Calculated properties

| formula | case | theory | remark | result |
|---|---|---|---|---|
| pristine RuAl (110) facet | Cl atom (in Cl3MoO; bonded to Mo, and to Al and Ru of the surface) of reacted MoOCl4 (split into Cl3MoO (on Al and Ru) and Cl (on Al and Ru)), at a coverage of 1.00/nm² | PBEsol ΔSCF on r2SCAN+rVV10 geometries | its lab check passed, but had no case like this; other products may be lower | Cl 2p3/2 BE (vs. EF, one-point calibration to experiment) 198.64 eV |
| α-cristobalite SiO2(101) with 4.9 Cl per nm² | surface Cl atom (bonded to Si; 0.4 Å below the surface's top heavy atom; one of 4 alike) | r2SCAN ΔSCF on r2SCAN+rVV10 geometries | its lab check passed, but had no case like this | vacuum-referenced Cl 2p3/2 core-level binding energy calibrated against one experimental peak 205.95 eV |
| pristine Mo(110) | Cl atom (bonded to 3 Mo of the surface; one of 2 alike) of the adsorbed product of the step TiCl3* → TiCl2* + Cl* (earlier: TiCl4 dissociates at its bond to Cl), at a coverage of 0.89/nm² | r2SCAN ΔSCF on r2SCAN+rVV10 geometries | its lab check passed, but had no case like this; the product may have lower forms | Cl 2p3/2 BE (vs. EF, one-point calibration to experiment) 199.36 eV |
| clean Si(100)-p(2×2) with buckled dimers | Cl atom (bonded to Si of the surface; one of 2 alike) of reacted MoOCl4 (split into Cl2MoO (on Si) and 2 × Cl (on Si)), at a coverage of 0.85/nm² | PBEsol ΔSCF on r2SCAN+rVV10 geometries | its lab check passed, but had no case like this; other products may be lower | binding energy Eb of the chlorine 2p3/2 level with respect to the vacuum level of the surface without adsorbates (calibrated to one measured line) 203.96 eV |